Computed values

HSE06@PBE predicts that the (100) surface of AlGa2SbAs2 (space group Imm2, no. 44) (thickness t = 8.3 Å) has an electron affinity (EA) of 3.77 eV.